Simulation summary

Compound, Symmetry, Case, Method, Remark, Result
otherwise clean Si(001)-(2×1) with all first-layer atoms being Ge, -, "reaction BH* → B* + H* (decomposition of an adsorbed fragment; the group's H moves to a surface Ge atom that is two bonds from its site) bridging the two atoms of one dimer (Ge and Ge), 2.36 nm² supercell", r²SCAN+rVV10, this method missed its lab check on barriers; other bonds change too, reverse barrier 1.62 eV
the Y adatom on Al/Y-terminated D019 Al3Y(10-10), -, "ideal cut, lowest-energy termination", DFT-PBEsol, not checked against measurements, "effective formation energy (against the bulk, stoichiometric crystal at 300 °C) 1.41 eV"
"amorphous silicon nitride with excess silicon and 13 at.% incorporated H (SiN:H, simulated as Si52N56H16)", -, "reaction Si-N + NH3 → Si-NH2 + H-N of one molecule with one Si-N bond, at one 1.75 Å bond picked for a low transition state, with the attacked Si bonded to 3 N and 1 Si, and the leaving N to 1 H and 2 Si at angles of 109° and 123° to the bond", PBE0-D3(BJ) on r²SCAN+rVV10 geometries, "barely checked against measurements; the glass is a bond-switching model; probably about 0.2 eV too low, to judge by coupled cluster on molecules; the attacked bond doesn't fully break", transition-state energy (relative to the free gas and the empty glass) 0.24 eV; activation barrier (from the molecule's lowest state beside the bond) 1.23 eV
bare Mo(110), -, "reaction MoO2(acac)2 → C10H13MoO6* + H* (by C-H scission; MoO2(acac)2 = bis(acetylacetonato)dioxomolybdenum) at a full inhibitor layer of butanethiol (bound by BuSH → C4H9S* + ½ H2; 5.9 per nm²), less one molecule per cell,, 1.54 nm² cell, gas at 10 Pa", transition-state theory on r²SCAN+rVV10, not checked against measurements; an unconfirmed saddle; with estimated vibrations, Arrhenius activation energy of the reaction from the adsorbed state (250 °C) 1.30 eV; log10 of the prefactor of the reaction from the adsorbed state in s⁻¹ (250 °C) 9.4; log10 of the rate constant of the reaction from the adsorbed state in s⁻¹ (250 °C) -3.1; log10 of the reaction probability per collision (250 °C) -14.4
bond scission in CCHC* to give CHC* and a carbon adatom on Rh(111) with a pre-existing oxygen adlayer of 13.9 atoms per nm², -, supercell area of 1.01 nm², harmonic transition-state theory on r²SCAN+rVV10//rev-vdW-DF2, "the same calculation in rev-vdW-DF2 missed its lab check on clean surfaces' barriers; an adsorbed atom has sunk below the surface; the saddle has no imaginary mode on a rigid slab; the surface itself rearranges; the layer rearranges into a higher form than its reference, and a lower one may exist; the barrier may be too low, as DFT didn't follow the whole path; the slab's lower magnetic state isn't used", "log10 of the backward rate constant in s⁻¹ (300 °C, per site at unit coverages) -10.8"
one Cl atom replacing one O atom in a-In2O3, -, "site: O, original bonds: In 2.10/2.18/2.21/2.22 Å, Fermi level: CBM, reference states: ½Cl2 and ½O2", HISS, a learned potential made the glass; not checked against measurements; one site in one model, formation energy (charge +1) 1.62 eV
otherwise H-covered Si(001)-2×1, -, "band of the symmetric As-H stretch of AsH2 bonded to Ge (one mode per cell) at the reacting site after the step AsH3(g) → AsH2* + H* (at the two atoms of one dimer (bare Ge and bare Ge)), 2.4 nm² cell", rev-vdW-DF2, the product may have lower forms, harmonic wavenumber 2065 cm-1
GaInO4Zn, "R3m, no. 160", "substitutional Be on the Zn site, ordered structural model, uncharged defects at 1 × 10²⁶ m⁻³, orientation-averaged", PBEsol (partly with r²SCAN force constants) + T-matrix and Boltzmann transport, "the same calculation in r2SCAN missed its lab check; the real, disordered material conducts heat much less well", lattice thermal conductivity at 300 K (free paths limited by boundaries to 20 nm) 4.94 W/(m K); lattice thermal conductivity at 300 K (free paths limited by boundaries to 100 nm) 8.63 W/(m K); lattice thermal conductivity at 300 K (free paths limited by boundaries to 1000 nm) 14.8 W/(m K)